Computed values

Ni3Sb (space group Pmmn), r2SCAN structure, axes a < c < b; LAK; ballistic-limit conductance per cross-sectional area, current crossing the (111) plane: 0.900 ×10¹⁵ S/m²
Ca2MgPd2 (space group Immm), r2SCAN structure, axes a < b < c; HSE; ballistic-limit conductance per cross-sectional area, current crossing the (001) plane: 0.445 ×10¹⁵ S/m²; ballistic-limit conductance per cross-sectional area, current crossing the (100) plane: 0.538 ×10¹⁵ S/m²; ballistic-limit conductance per cross-sectional area, current crossing the (010) plane: 0.514 ×10¹⁵ S/m²; ballistic-limit conductance per cross-sectional area, current crossing the (110) plane: 0.548 ×10¹⁵ S/m²; ballistic-limit conductance per cross-sectional area, current crossing the (101) plane: 0.554 ×10¹⁵ S/m²; ballistic-limit conductance per cross-sectional area, current crossing the (011) plane: 0.512 ×10¹⁵ S/m²
tetragonal Pd4S (space group P-421c, No. 114), r2SCAN structure; HSE; ballistic-limit conductance per cross-sectional area, current crossing the (001) plane: 0.271 ×10¹⁵ S/m²; ballistic-limit conductance per cross-sectional area, current crossing the (100) plane: 0.419 ×10¹⁵ S/m²; ballistic-limit conductance per cross-sectional area, current crossing the (110) plane: 0.439 ×10¹⁵ S/m²; ballistic-limit conductance per cross-sectional area, current crossing the (101) plane: 0.368 ×10¹⁵ S/m²; ballistic-limit conductance per cross-sectional area, current crossing the (111) plane: 0.398 ×10¹⁵ S/m²
eta-AuSn4 (space group Ccce, No. 68), r2SCAN structure, axes c < a < b; LAK; ballistic-limit conductance per cross-sectional area, current crossing the (001) plane: 0.464 ×10¹⁵ S/m²; ballistic-limit conductance per cross-sectional area, current crossing the (100) plane: 0.519 ×10¹⁵ S/m²; ballistic-limit conductance per cross-sectional area, current crossing the (010) plane: 0.464 ×10¹⁵ S/m²; ballistic-limit conductance per cross-sectional area, current crossing the (110) plane: 0.521 ×10¹⁵ S/m²; ballistic-limit conductance per cross-sectional area, current crossing the (101) plane: 0.495 ×10¹⁵ S/m²; ballistic-limit conductance per cross-sectional area, current crossing the (011) plane: 0.476 ×10¹⁵ S/m²
BaGa2H2 (space group P-3m1), r2SCAN structure; r2SCAN + SOC (remark: its Fermi surface is small, so slight doping could change this greatly); ballistic-limit conductance per cross-sectional area, current crossing the (0001) plane: 0.0346 ×10¹⁵ S/m²; ballistic-limit conductance per cross-sectional area, current crossing the (10-10) plane: 0.0431 ×10¹⁵ S/m²; ballistic-limit conductance per cross-sectional area, current crossing the (11-20) plane: 0.0427 ×10¹⁵ S/m²; ballistic-limit conductance per cross-sectional area, current crossing the (10-11) plane: 0.0395 ×10¹⁵ S/m²
tetragonal LaRu2Al2B (space group P4/mmm, No. 123), r2SCAN structure; HSE; ballistic-limit conductance per cross-sectional area, current crossing the (001) plane: 0.378 ×10¹⁵ S/m²; ballistic-limit conductance per cross-sectional area, current crossing the (100) plane: 0.290 ×10¹⁵ S/m²; ballistic-limit conductance per cross-sectional area, current crossing the (110) plane: 0.281 ×10¹⁵ S/m²; ballistic-limit conductance per cross-sectional area, current crossing the (101) plane: 0.342 ×10¹⁵ S/m²; ballistic-limit conductance per cross-sectional area, current crossing the (111) plane: 0.317 ×10¹⁵ S/m²
Ta3B2 (space group P4/mbm), r2SCAN structure; r²SCAN; ballistic-limit conductance per cross-sectional area, current crossing the (001) plane: 0.615 ×10¹⁵ S/m²; ballistic-limit conductance per cross-sectional area, current crossing the (100) plane: 0.455 ×10¹⁵ S/m²; ballistic-limit conductance per cross-sectional area, current crossing the (110) plane: 0.444 ×10¹⁵ S/m²; ballistic-limit conductance per cross-sectional area, current crossing the (101) plane: 0.566 ×10¹⁵ S/m²; ballistic-limit conductance per cross-sectional area, current crossing the (111) plane: 0.537 ×10¹⁵ S/m²
tetragonal ScCo2Si2 (space group I4/mmm, No. 139), r2SCAN structure; HSE; ballistic-limit conductance per cross-sectional area, current crossing the (001) plane: 0.648 ×10¹⁵ S/m²; ballistic-limit conductance per cross-sectional area, current crossing the (100) plane: 0.428 ×10¹⁵ S/m²; ballistic-limit conductance per cross-sectional area, current crossing the (110) plane: 0.412 ×10¹⁵ S/m²; ballistic-limit conductance per cross-sectional area, current crossing the (101) plane: 0.462 ×10¹⁵ S/m²; ballistic-limit conductance per cross-sectional area, current crossing the (111) plane: 0.436 ×10¹⁵ S/m²